How well do first-principles methods describe Mo3S4 (R-3)?

Density: calculated: r2SCAN meta-GGA 5.11 g/cm³; DFT (PBEsol) 5.29 g/cm³; r2SCAN+rVV10 5.2 g/cm³ | lab: 5.2 g/cm³ (X-ray density from lattice parameters)
Lattice constant c: calculated: r2SCAN meta-GGA 10.96 Å | lab: 10.88 Å (α)
Lattice constant a: calculated: r2SCAN meta-GGA 9.239 Å | lab: 9.2 Å (α)